Calculated properties

| crystal | space group | case | functional | remark | result |
|---|---|---|---|---|---|
| aluminum replacing hafnium paired with a vacancy of oxygen at the 180-degree domain wall on (100) in polar orthorhombic (Pca21) HfO2 | - | tetragonal order retained and polar layers in registry across the DW, defect charge +1, sites (0, 0, 0) and (0.25, -0.25, 0.25) of the nonpolar reference cell, O site coordination 3, 1 pair/51 Å² of DW, DW propagation by intra-tetrahedral O displacement | HSE06 on r2SCAN+rVV10 geometries | not checked against measurements; the wall slides freely from some places; the fixed cell favours places midway through a step; depends on the cell's width; a well on the path isn't counted; uncorrected for its images' field, which can attract the wall | largest overall uphill energy for the domain wall to get past the defect, easier of the two directions 0.555 eV; overall energy barrier for the domain wall to pass the defect, harder direction 1.223 eV |
| the gas-phase dissociative ionization e⁻ + Ru(allyl)Br(CO)3 → Ru(allyl)Br(CO)2 + CO⁺ + 2 e⁻ | - | - | ωB97M-V//ωB97X-D3(BJ) | not checked against measurements | thermodynamic threshold (T = 0 K) 15.65 eV |
| O vacancy near the interface of orthorhombic Hf0.5Zr0.5O2(100) on amorphous SiO2 | - | site in the amorphous SiO2 film, 0.6 Å off interface 1, bonds to 1 hafnium and 1 silicon | TASK | one site in one model; includes a wider rearrangement of the stack; not converged with the cell's size; the same calculation in HSE06 missed its lab check | defect charge transition energy (+2/0) above the valence band edge of orthorhombic Hf0.5Zr0.5O2 3.93 eV |
| the gas-phase reaction La(OH)3 → La(OH)2 + OH | - | - | a collision-limit estimate on ωB97M(2)//PBE0-D3(BJ) | not checked against measurements | log10(k∞,max/s⁻¹) at 200 °C -37.9; log10(k∞,max/s⁻¹) at 300 °C -28.3; log10(k∞,max/s⁻¹) at 400 °C -21.5 |
| LiPd2Sn | Fm-3m | (110) top surface, current in that plane and perpendicular to [1-10], single crystal with fully diffuse surfaces | r2SCAN + a Boltzmann size-effect model | not checked against measurements; its bulk resistivity comes from a calculation that missed its lab check; the phonons aren't converged; the lattice has imaginary phonons at 295 K in one or more functionals | electrical resistivity as a 5 nm thin film at 295 K 16.9 μΩ cm; electrical resistivity as a 10 nm thin film at 295 K 13.4 μΩ cm; electrical resistivity as a 20 nm thin film at 295 K 11.4 μΩ cm |
| OSiO* -> SiO* + O* on IrSi(011) with Si termination, in the b < a < c setting | - | - | harmonic transition-state theory on r2SCAN+rVV10//rev-vdW-DF2 | the same calculation in rev-vdW-DF2 missed its lab check on barriers | log10 of the rate constant of the forward reaction in s⁻¹ at 200 °C -1.9; log10 of the rate constant of the forward reaction in s⁻¹ at 300 °C 0.8; log10 of the rate constant of the forward reaction in s⁻¹ at 400 °C 2.7; log10 of the reverse rate constant in s⁻¹ at 300 °C, per site at unit coverages 11.6 |
| polar Pca2₁ phase of HfO2 with 6.25 cat.% Y and compensating vacancies on 1.56% of O sites | - | (001)-oriented film at 0% biaxial strain, single Hf30Y2O63 special quasirandom structure | r2SCAN+rVV10 | - | crystallographic density 10.136 g/cm^3; ω_eff of the polar phonons 305 1/cm |
| Si3Ge (P-4m2) with Sn on 1.56% of the Ge sites (1.9×10²⁰ cm⁻³) | - | ordered alloy, periodic array of neutral dopants, at the undoped r2SCAN lattice, no spin-orbit coupling | TASK on r2SCAN geometries | not checked against measurements | cell volume times rms matrix element of the dopant potential between conduction states separated by 0.40 Å⁻¹ and lying 0.20 eV from the band edge 2 eV Å³ |
| Mo(C2H5)Br3 on Mo(110) | - | - | r2SCAN+rVV10//rev-vdW-DF2 | the same calculation in rev-vdW-DF2 missed its lab check; some starts fell apart, so it may be short-lived | formation energy relative to Mo(s), HBr(g), CH4(g) and H2(g) -4.91 eV |
| interstitially incorporated Mo in amorphous HfAl2O5 | - | charge state +1, EF at midgap, averaged over the lowest-energy site of each cell | r2SCAN | not checked against measurements; a learned potential made the glass; charge or spin leaves the guest in some cells; the glass settled further in some cells | heat of solution relative to bulk Mo 3.36 eV; insertion energy relative to an isolated Mo atom -2.25 eV |
| freestanding (110)-oriented monoclinic Hf0.5Zr0.5O2 (P21/c) thin film with a thickness of 8 cation layers | - | hafnium planes alternating with zirconium planes, each surface having 1 oxygen atom(s) per 38 Å² cell replaced with 2 fluorine atoms apiece | r2SCAN+rVV10 | not checked against measurements | mean bond length of F bound to 1 cation (at the face with the higher vacuum level) 1.92 Å; mean Bader charge of F bound to 1 cation (at the face with the higher vacuum level) -0.70 e; average metal–fluorine bond distance for F bonded to 2 cations on the side with the higher vacuum level 2.14 Å; average Bader charge of F bonded to 2 cations at the surface with the higher vacuum level -0.77 e; average metal–oxygen bond distance for O bonded to 3 cations on the side with the higher vacuum level 2.10 Å; average Bader charge of O bonded to 3 cations at the surface with the higher vacuum level -1.29 e |
| Mg adatom on a free-standing 1T-ZrS2 monolayer with a nearest-neighbour S divacancy across the layer, one vacancy in the top and one in the bottom face | - | - | RPBE on r2SCAN+rVV10 geometries | the same calculation in r2SCAN+rVV10 missed its lab check; the empty opening is metastable | Eb at the lowest-energy site, relative to the free atom (positive = bound) 1.21 eV; energy of the transition state for crossing the sheet, with the free atom as zero 0.33 eV; energy relative to an adatom on the pristine sheet at its deepest site 0.25 eV; energy relative to an adatom on the pristine sheet at the transition state for passing through 1.79 eV |
| single Li atom on defective monolayer h-BN (free-standing, 4-atom vacancy: one N and its three first neighbours) | - | - | r2SCAN+rVV10 | this method missed its lab check | Eb at the lowest-energy site, relative to the free atom (positive = bound) 4.97 eV; ΔE at the most stable site vs. bulk Li -3.35 eV; energy relative to an adatom on the pristine sheet at its deepest site -4.83 eV |
| amorphous HfO2 with 6.7 OH/nm² | - | reaction O-[C3H9Si]* + Hf(NMe2)4 → O-Hf(NMe2)3* + [C3H9Si]NMe2 (Hf(NMe2)4 = tetrakis(dimethylamido)hafnium) at a full inhibitor layer of chlorotrimethylsilane (bound by SiMe3Cl + H* → SiC3H9* + HCl; 2.5 per nm²), less one molecule per cell,, 1.19 nm² slab cell, gas phase at 10 Pa | transition-state theory on ωB97M-V//r2SCAN+rVV10 | not checked against measurements; from a constrained structure, not a true saddle; one patch of a glass that a learned potential made; other bonds change too; with estimated vibrations | log10(r_net / s⁻¹) per site at 150 °C, competing reactions neglected -5.5; log10(r_net / s⁻¹) per site at 250 °C, competing reactions neglected -6.0; log10(r_net / s⁻¹) per site at 350 °C, competing reactions neglected -6.2 |
| gaseous MoCl5(NMe3) | - | name: pentachloro(trimethylamine)molybdenum | ωB97M-V//ωB97X-D3(BJ) | - | Mo 4d AO contribution to the ionized MO (vertical ionization) 61 %; Cl 3p AO contribution to the ionized MO (vertical ionization) 36 %; r.m.s. radius of the orbital that loses an electron on vertical ionisation 1.7 Å |
| gaseous MgMe(NH2) | - | name: amido(methyl)magnesium | ωB97M-V//ωB97X-D3(BJ) | not checked against measurements | first vertical ionization energy 8.70 eV; adiabatic ionization potential 8.40 eV |